[PBE] Ru2Ni (P-3m1): min. optical phonon freq. at Γ (imag. as negative) = 102.3 cm⁻¹
[LDA] VH₂ (Fm3̄m, #225), on the lattice of TiH2: min. optical phonon freq. at Γ (imag. as negative) = 996.0 cm⁻¹
[PET-MAD-S 1.6 (machine-learned potential)] Al₄NP₃ (R3m, #160): min. optical phonon freq. at Γ (imag. as negative) = 95.44 cm⁻¹
[RPBE] NiSi₂ (Fm3̄m, #225): min. optical phonon freq. at Γ (imag. as negative) = 292.2 cm⁻¹
[MACE-MPA-0 (machine-learned potential)] ordered CrSe₀.₅Te₀.₅ (Pmn2₁, #31): min. optical phonon freq. at Γ (imag. as negative) = 33.91 cm⁻¹
[PET-MAD-S 1.6 (machine-learned potential)] ordered Si₀.₅Ge₀.₂₅Sn₀.₂₅ (Pm, #6), +3% biaxial strain in the (010) plane: min. optical phonon freq. at Γ (imag. as negative) = 53.37 cm⁻¹
[PBE] ordered InGa₀.₅Al₀.₅S₃ (P6̄m2, #187): min. optical phonon freq. at Γ (imag. as negative) = -102.1 cm⁻¹
[r2SCAN] marcasite-type OsP₂, +1.6% uniaxial strain along [010], other dimensions held: min. optical phonon freq. at Γ (imag. as negative) = 154.5 cm⁻¹